{"compound": "in-layer Mo interstitial in free-standing 2H Janus MoSSe monolayer", "method": "r2SCAN+rVV10 with spin–orbit coupling", "remark": "the same atoms are lower as another defect; such values missed their lab check", "(+/2+) CTL above the VBM [eV]": -0.77, "(+/2+) CTL below the CBM [eV]": 2.37, "ε(+2/+1) vs. vacuum [eV]": -6.58, "(0/+) CTL above the VBM [eV]": 0.12, "donor ionization energy (0/+) [eV]": 1.48, "ε(+1/0) vs. vacuum [eV]": -5.69}
{"compound": "cubic indium arsenide", "space_group": "F-43m", "system": "Co replacing In (Co_In)", "method": "r2SCAN+rVV10 with HSE06 band edges", "remark": "spin-orbit coupling matters here, and is left out; less sure for a partly filled d or f shell; this method missed its lab check", "acceptor ionization energy (-/0) [eV]": 0.12, "(-/0) CTL below the CBM [eV]": 0.30}
{"compound": "an extra Mg atom in phosphosilicate glass with one P to eight Si", "system": "mean over cells' lowest sites", "method": "HSE06 on r2SCAN geometries", "remark": "not checked against measurements; the glass is a bond-switching model", "(0/2+) CTL above the VBM [eV]": 3.47}
{"compound": "β-gallium(III) oxide", "space_group": "C2/m", "system": "vacant Ga site (Va_Ga), Ga site with 4 O ligands, mean bond length 1.84 Å, net spin moment 1 μB when the charge is -2 and 0 μB when it is -3, metastable geometry at charge -3", "method": "HISS", "remark": "one charge is never the lowest (negative U); an unsure charge correction; this method missed its lab check", "(3-/2-) CTL above the VBM [eV]": 3.04, "(3-/2-) CTL below the CBM [eV]": 2.35}
{"compound": "cubic carbon (C)", "space_group": "Fd-3m", "system": "Mg–B complex (Mg_C–B_C), charge-state-specific ground-state geometry", "method": "DD-r2SCAN", "(0/+) CTL above the VBM [eV]": 1.45, "pressure coefficient of the (+1/0) transition level relative to the valence band maximum [meV/GPa]": 1, "pressure coefficient of the (+1/0) transition level relative to the conduction band, as depth below the CBM [meV/GPa]": 4}
{"compound": "C-type scandia", "system": "P replacing O (P_O)", "method": "DD-RSH-CAM", "remark": "an unsure finite-size correction; the host's gap may be too wide; this method missed its lab check", "(+/5+) CTL above the VBM [eV]": 3.61, "(+/5+) CTL below the CBM [eV]": 3.67}
{"compound": "2H-tungsten disulfide", "space_group": "P6_3/mmc", "system": "Bi replacing S (Bi_S)", "method": "DD-RSH-CAM", "remark": "spin-orbit coupling matters here, and is left out; this method missed its lab check", "acceptor ionization energy (-/0) [eV]": 0.25, "(-/0) CTL below the CBM [eV]": 1.37}
{"compound": "N_O in amorphous In-Ga-Zn-O (In:Ga:Zn = 2:1:3)", "system": "on a host O site, original nearest neighbours Zn (1.94 Å), Zn (1.97 Å), In (2.12 Å) and In (2.27 Å)", "method": "DFT-r2SCAN", "remark": "a learned potential made the glass; not checked against measurements, and a related check on crystals missed; one site in one model", "(-/+) CTL above the VBM [eV]": 0.48}